{"compound": "polar orthorhombic (Pca21) ZrO₂ with Be on 3.12% of the cation sites and compensating vacancies on 1.56% of the O sites", "system": "(111) film, -2% biaxial strain, Zr₃₁BeO₆₃ SQS cell, homogeneous polarization switching via the tetragonal phase", "method": "PBEsol", "remark": "not checked against measurements", "ferroelectric switching energy barrier [meV per formula unit]": 20.4, "relative energy of the reversed state (initial state = 0, dopants not redistributed) [meV per formula unit]": -4.6, "Psp (half the switching charge along c) [μC/cm2]": 53.3}
{"compound": "polar orthorhombic (Pca21) ZrO2", "system": "(101) film at -1% biaxial strain, uniform polarization reversal with the polar and spacer layers swapping roles", "method": "HSE06 on r2SCAN+rVV10 geometries", "remark": "not checked against measurements; may be too low, as this method's own top may lie elsewhere; another path to the same state is lower", "ferroelectric switching energy barrier [meV per formula unit]": 35.6}
{"compound": "polar Pca2₁ HfO₂ with cation-site fractions of 6.25% Al and 6.25% V", "system": "σ = 0, Hf₂₈Al₂V₂O₆₄ SQS (one configuration), homogeneous P reversal through P4_2/nmc", "method": "LDA", "remark": "not checked against measurements; the tetragonal structure is distorted", "ferroelectric switching energy barrier [meV per formula unit]": 40.4, "relative energy of the reversed state (initial state = 0, dopants not redistributed) [meV per formula unit]": 10.8, "Psp (half the switching charge along c) [μC/cm2]": 51.1}
{"compound": "polar orthorhombic (Pca21) Hf₀.₅Zr₀.₅O₂ with Sr on 3.12% of the cation sites and compensating vacancies on 1.56% of the O sites", "system": "(001) epitaxial film, +2% biaxial strain, alloy modeled by one Zr₁₆Hf₁₅SrO₆₃ SQS, polarization reversal of 32 formula units along the lowest path found without constraints", "method": "PBEsol", "remark": "not checked against measurements; the path passes a structure below both polar states; its saddle is one of uniform reversal", "ferroelectric switching energy barrier [meV per formula unit]": 15.6}
{"compound": "Pca2₁ Hf₀.₅Zr₀.₅O₂ with an uncompensated oxygen-vacancy concentration of 1.56% of the O sublattice", "system": "film orientation (111), biaxial strain +2%, one Hf₁₆Zr₁₆O₆₃ SQS, switching path: uniform, via Pbcm, oxygen through the cation planes", "method": "LDA", "remark": "not checked against measurements", "ferroelectric switching energy barrier [meV per formula unit]": 157.1, "relative energy of the reversed state (initial state = 0, dopants not redistributed) [meV per formula unit]": -2.8, "Psp (half the switching charge along c) [μC/cm2]": 68.7}
{"compound": "anion-substituted WZ Zn₀.₆₇Mg₀.₃₃O ([S] = 2.08% of anions)", "system": "stress-free, one Zn₃₂Mg₁₆O₄₇S SQS, homogeneous ferroelectric reversal along the path through the layered-hexagonal nonpolar reference", "method": "HSE06 on r2SCAN+rVV10 geometries", "remark": "not checked against measurements", "ferroelectric switching energy barrier [meV per formula unit]": 81.6}
{"compound": "polar orthorhombic HfO₂ whose cation sites are 3.12% La and 3.12% Y, with 1.56% of the O sites vacant to compensate", "system": "no applied stress, Hf₃₀LaYO₆₃ quasirandom supercell (one configuration), homogeneous reversal via polar-spacer layer interchange", "method": "HSE06 on r2SCAN+rVV10 geometries", "remark": "not checked against measurements; may be too low, as this method's own top may lie elsewhere; another path to the same state is lower", "ferroelectric switching energy barrier [meV per formula unit]": 48.8}
{"compound": "anion-substituted WZ GaN ([P] = 4.17% of anions)", "system": "stress-free Ga₄₈P₂N₄₆ supercell, coherent polarization reversal via the layered hexagonal structure", "method": "r2SCAN+rVV10", "remark": "not checked against measurements", "ferroelectric switching energy barrier [meV per formula unit]": 510.5, "relative energy of the reversed state (initial state = 0, dopants not redistributed) [meV per formula unit]": 0.0, "Psp (half the switching charge along c) [μC/cm2]": 131.7}
{"compound": "calcium- and titanium-codoped wurtzite GaN, with 8.33% and 8.33% of cation sites occupied, respectively", "system": "ε = +2% (biaxial), (0001) film, Ga₄₀Ca₄Ti₄N₄₈ SQS supercell, collective wurtzite-to-wurtzite inversion via the layered-hexagonal geometry", "method": "LDA", "remark": "not checked against measurements", "ferroelectric switching energy barrier [meV per formula unit]": 345.5, "relative energy of the reversed state (initial state = 0, dopants not redistributed) [meV per formula unit]": 9.2, "Psp (half the switching charge along c) [μC/cm2]": 121.7}
{"compound": "polar orthorhombic Hf₀.₇₅Zr₀.₂₅O₂ (space group 29) with a cation-site Ge fraction of 6.25%", "system": "zero pressure, single Hf₂₃Zr₇Ge₂O₆₄ SQS realization, uniform (no nucleation or domain walls) switching via Pbcm with through-plane O displacement past the cations", "method": "r2SCAN+rVV10", "remark": "not checked against measurements", "ferroelectric switching energy barrier [meV per formula unit]": 165.9, "relative energy of the reversed state (initial state = 0, dopants not redistributed) [meV per formula unit]": -0.1, "Psp (half the switching charge along c) [μC/cm2]": 77.3}
{"compound": "Pca2₁ ZrO₂ with an uncompensated oxygen-vacancy concentration of 1.56% of the O sublattice", "system": "(111) film at 0% biaxial strain, Zr32O63 cell, lowest unconstrained path found for polarization reversal in 32 formula units", "method": "r²SCAN", "remark": "not checked against measurements; a path that begins at a vacancy wasn't tried", "ferroelectric switching energy barrier [meV per formula unit]": 38.8}
{"compound": "polar Pca2₁ ZrO₂ with cation-site fractions of 3.12% Ba and 3.12% Mo", "system": "fully relaxed, one Zr₃₀BaMoO₆₄ SQS, lowest unconstrained polarization switching pathway found for 32 f.u.", "method": "r2SCAN+rVV10", "remark": "not checked against measurements", "ferroelectric switching energy barrier [meV per formula unit]": 12.7}
{"compound": "polar orthorhombic (Pca21) ZrO₂ with Er on 6.25% of the cation sites and compensating vacancies on 1.56% of the O sites", "system": "(111) film, 0% biaxial strain, Zr₃₀Er₂O₆₃ SQS cell, homogeneous polarization switching via the tetragonal phase", "method": "PBEsol", "remark": "not checked against measurements", "ferroelectric switching energy barrier [meV per formula unit]": 31.5, "relative energy of the reversed state (initial state = 0, dopants not redistributed) [meV per formula unit]": 11.5, "Psp (half the switching charge along c) [μC/cm2]": 49.1}
{"compound": "polar orthorhombic (Pca21) Hf₀.₅Zr₀.₅O₂ with Ga on 12.5% of the cation sites and compensating vacancies on 3.12% of the O sites", "system": "film orientation (001), biaxial strain 0%, one Hf₁₄Zr₁₄Ga₄O₆₂ SQS, switching path: uniform, via Pbcm, oxygen through the cation planes", "method": "PBEsol", "remark": "not checked against measurements; includes an atom's hop to another site", "ferroelectric switching energy barrier [meV per formula unit]": 143.9, "relative energy of the reversed state (initial state = 0, dopants not redistributed) [meV per formula unit]": 16.7, "Psp (half the switching charge along c) [μC/cm2]": 75.6}
{"compound": "polar orthorhombic (Pca21) Hf0.75Zr0.25O2 with Ge on 3.12% of the cation sites", "system": "stress-free, one quasi-random Hf23Zr8GeO64 cell, uniform polarization reversal with the polar and spacer layers swapping roles", "method": "LDA", "remark": "not checked against measurements; another path to the same state is lower", "ferroelectric switching energy barrier [meV per formula unit]": 114.1}
{"compound": "wurtzite GaN doped with 4.17% Cr on the cation sites", "system": "fully relaxed, one Ga₄₆Cr₂N₄₈ SQS, lowest unconstrained polarization switching pathway found for 48 f.u.", "method": "LDA", "remark": "not checked against measurements", "ferroelectric switching energy barrier [meV per formula unit]": 113.4}
{"compound": "polar orthorhombic (Pca21) Hf₀.₅Zr₀.₅O₂ with Gd on 12.5% of the cation sites and compensating vacancies on 3.12% of the O sites", "system": "(111) epitaxial film, +2% biaxial strain, alloy modeled by one Hf₁₄Zr₁₄Gd₄O₆₂ SQS, polarization reversal of 32 formula units along the lowest path found without constraints", "method": "r²SCAN", "remark": "not checked against measurements; the polar phase is strongly distorted", "ferroelectric switching energy barrier [meV per formula unit]": 51.9}
{"compound": "polar Pca2₁ Hf₀.₅Zr₀.₅O₂ with cation-site fractions of 3.12% Ba and 6.25% Ta", "system": "no applied stress, Zr₁₅Hf₁₄Ta₂BaO₆₄ quasirandom supercell (one configuration), homogeneous reversal via polar-spacer layer interchange", "method": "HSE06 on r2SCAN+rVV10 geometries", "remark": "not checked against measurements", "ferroelectric switching energy barrier [meV per formula unit]": 48.4}
{"compound": "strontium- and hafnium-codoped wurtzite GaN, with 8.33% and 8.33% of cation sites occupied, respectively", "system": "fully relaxed, one Ga₄₀Sr₄Hf₄N₄₈ SQS, lowest unconstrained polarization switching pathway found for 48 f.u.", "method": "r2SCAN+rVV10", "remark": "not checked against measurements", "ferroelectric switching energy barrier [meV per formula unit]": 87.9}
{"compound": "wurtzite Al₀.₆₇Sc₀.₃₃N doped with 16.7% Y on the cation sites", "system": "(0001) epitaxial film, -2% biaxial strain, alloy modeled by one Al₂₄Sc₁₆Y₈N₄₈ SQS, polarization reversal of 48 formula units along the lowest path found without constraints", "method": "LDA", "remark": "not checked against measurements", "ferroelectric switching energy barrier [meV per formula unit]": 53.3}
{"compound": "magnesium- and silicon-codoped wurtzite AlN, with 8.33% and 8.33% of cation sites occupied, respectively", "system": "(0001) epitaxial film, -2% biaxial strain, alloy modeled by one Al₄₀Mg₄Si₄N₄₈ SQS, polarization reversal of 48 formula units along the lowest path found without constraints", "method": "r²SCAN", "remark": "not checked against measurements", "ferroelectric switching energy barrier [meV per formula unit]": 85.8}
{"compound": "polar orthorhombic (Pca21) HfO₂ with Sc on 6.25% of the cation sites and compensating vacancies on 1.56% of the O sites", "system": "(001) film, -1% biaxial strain, Hf₃₀Sc₂O₆₃ SQS cell, homogeneous polarization switching via the tetragonal phase", "method": "LDA", "remark": "not checked against measurements", "ferroelectric switching energy barrier [meV per formula unit]": 60.0, "relative energy of the reversed state (initial state = 0, dopants not redistributed) [meV per formula unit]": 5.5, "Psp (half the switching charge along c) [μC/cm2]": 55.4}
{"compound": "polar orthorhombic (Pca21) HfO₂ with Ba on 6.25% of the cation sites and compensating vacancies on 3.12% of the O sites", "system": "(111) epitaxial film, -2% biaxial strain, alloy modeled by one Hf₃₀Ba₂O₆₂ SQS, polarization reversal of 32 formula units along the lowest path found without constraints", "method": "PBEsol", "remark": "not checked against measurements; the path passes a structure below both polar states", "ferroelectric switching energy barrier [meV per formula unit]": 15.9}
{"compound": "polar orthorhombic (Pca21) HfO2 with Y on 12.5% of the cation sites and Mo on 6.25% of the cation sites", "system": "stress-free, one quasi-random Hf26Y4Mo2O64 cell, lowest unconstrained path found for polarization reversal in 32 formula units", "method": "PBEsol", "remark": "not checked against measurements; the saddle is unconfirmed; its saddle is one of uniform reversal", "ferroelectric switching energy barrier [meV per formula unit]": 27.1}
{"compound": "polar orthorhombic (Pca21) HfO2 with Sn on 6.25% of the cation sites", "system": "(111) film at 0% biaxial strain, one quasi-random Hf30Sn2O64 cell, uniform polarization reversal with the polar and spacer layers swapping roles", "method": "LDA", "remark": "not checked against measurements", "ferroelectric switching energy barrier [meV per formula unit]": 100.2, "relative energy of the reversed state (initial state = 0, dopants not redistributed) [meV per formula unit]": 0.0, "Psp (half the switching charge along c) [μC/cm2]": 55.7}
{"compound": "polar orthorhombic (Pca21) HfO₂ with Pr on 12.5% of the cation sites and compensating vacancies on 3.12% of the O sites", "system": "fully relaxed, one Hf₂₈Pr₄O₆₂ SQS, lowest unconstrained polarization switching pathway found for 32 f.u.", "method": "r2SCAN+rVV10", "remark": "not checked against measurements; the polar phase is strongly distorted", "ferroelectric switching energy barrier [meV per formula unit]": 61.5}
{"compound": "ZrO₂:Se in the polar Pca21 orthorhombic phase, 6.25% anion-site substitution", "system": "Pbcm-mediated uniform switching, O displaced through the metal planes, Zr₃₂O₆₀Se₄ supercell, no external stress", "method": "LDA", "remark": "not checked against measurements", "ferroelectric switching energy barrier [meV per formula unit]": 69.4, "relative energy of the reversed state (initial state = 0, dopants not redistributed) [meV per formula unit]": -0.4, "Psp (half the switching charge along c) [μC/cm2]": 54.9}
{"compound": "polar orthorhombic (Pca21) HfO₂ with Tm on 6.25% of the cation sites and compensating vacancies on 1.56% of the O sites", "system": "no applied stress, Hf₃₀Tm₂O₆₃ quasirandom supercell (one configuration), homogeneous reversal via polar-spacer layer interchange", "method": "HSE06 on r2SCAN+rVV10 geometries", "remark": "not checked against measurements; may be too low, as this method's own top may lie elsewhere; another path to the same state is lower", "ferroelectric switching energy barrier [meV per formula unit]": 54.6}
{"compound": "polar Pca2₁ Hf₀.₅Zr₀.₅O₂ with cation-site fractions of 3.12% Ba and 3.12% W", "system": "no applied stress, Hf₁₅Zr₁₅BaWO₆₄ quasirandom supercell (one configuration), homogeneous reversal via polar-spacer layer interchange", "method": "HSE06 on r2SCAN+rVV10 geometries", "remark": "not checked against measurements", "ferroelectric switching energy barrier [meV per formula unit]": 41.0}
{"compound": "calcium- and zirconium-codoped wurtzite AlN, with 16.7% and 16.7% of cation sites occupied, respectively", "system": "ε = +3% (biaxial), (0001) film, Al₃₂Ca₈Zr₈N₄₈ SQS supercell, collective wurtzite-to-wurtzite inversion via the layered-hexagonal geometry", "method": "PBEsol", "remark": "not checked against measurements", "ferroelectric switching energy barrier [meV per formula unit]": 114.7, "relative energy of the reversed state (initial state = 0, dopants not redistributed) [meV per formula unit]": -17.6, "Psp (half the switching charge along c) [μC/cm2]": 90.9}
{"compound": "magnesium- and zirconium-codoped wurtzite GaN, with 16.7% and 16.7% of cation sites occupied, respectively", "system": "ε = 0% (biaxial), (0001) film, Ga₃₂Mg₈Zr₈N₄₈ SQS supercell, collective wurtzite-to-wurtzite inversion via the layered-hexagonal geometry", "method": "r²SCAN", "remark": "not checked against measurements", "ferroelectric switching energy barrier [meV per formula unit]": 335.6, "relative energy of the reversed state (initial state = 0, dopants not redistributed) [meV per formula unit]": -1.0, "Psp (half the switching charge along c) [μC/cm2]": 118.7}
{"compound": "polar Pca2₁ HfO₂ with cation-site fractions of 6.25% Sr and 12.5% Nb", "system": "σ = 0, Hf₂₆Nb₄Sr₂O₆₄ SQS (one configuration), homogeneous P reversal through P4_2/nmc", "method": "r²SCAN", "remark": "not checked against measurements; the tetragonal structure is distorted", "ferroelectric switching energy barrier [meV per formula unit]": 45.4, "relative energy of the reversed state (initial state = 0, dopants not redistributed) [meV per formula unit]": -19.4, "Psp (half the switching charge along c) [μC/cm2]": 48.4}